According to r2SCAN, fully quasi-harmonic, BaSiF6 in R-3m has a mean linear thermal expansion coefficient at 300 K within the full quasi-harmonic approximation (r2SCAN) of 22.1 ppm/K. At the r2SCAN+rVV10 level, tetragonal Al2Ru2CaB in P4/mmm shows a heat of formation of -0.53 eV/atom. According to r2SCAN+rVV10, K2ZnTiSe4 in C222 has a volume of 26.3 Å³/atom. According to PBEsol, quasi-harmonic to first order, ThSi in Pnma has a direction-averaged linear CTE at 300 K from PBEsol of 7.9 ppm/K, a mean linear CTE (300–1000 K, PBEsol) of 8.3 ppm/K and a GGA-PBEsol mean Grüneisen coefficient at 300 K of 1.42. At the r²SCAN level, rhombohedral ordered In0.5Ga0.5S in R3m shows a total magnetic moment per atom of 0.00 μ_B/atom. According to r2SCAN, from the Fermi surface, Y7Pt3 in P63mc has a mean plasma energy ħω_p of 1.26 eV. At the r2SCAN+rVV10 level, Tl2PbSe2 in R-3m shows a total magnetic moment per atom of 0.00 μ_B/atom. According to r2SCAN with spin-orbit coupling, orthorhombic Sb2S2BrCl in Pmn2_1 has an E_g (r2SCAN+SOC) of 1.80 eV. According to r2SCAN+rVV10, cubic BiTlRb2F6 in Fm-3m has a heat of formation of -2.56 eV/atom. At the r²SCAN level, rhombohedral GaFe3C in R-3m shows a volume of 11.3 Å³/atom. According to r²SCAN, KCaPt6B2 in P6/mmm has a heat of formation of -0.59 eV/atom. According to r2SCAN+rVV10, monoclinic ordered Ga0.875Al0.125 in Pm has a heat of formation of 0.02 eV/atom. According to a learned potential, Reuss's bound at 300 K, on a structure that the potential relaxed and DFT didn't, hexagonal Sn3Zr5 in P6_3/mcm has a MLIP-predicted bulk modulus (Reuss average) at 300 K of 111.3 GPa. According to HSE06, CaMnCdP2 in P21/m has a calculated minimum direct energy gap of 1.72 eV. At the HSE06 level, Cs2KBiF6 in Fm-3m shows an ε_∞ of 2.20, a lowest Γ-point optical vibrational wavenumber of -62 cm⁻¹ and a highest Γ-point phonon frequency including LO–TO splitting of 459 cm⁻¹. According to r2SCAN+rVV10, Ca4SbCl5 in C2/m has a total magnetic moment per atom of 0.00 μ_B/atom.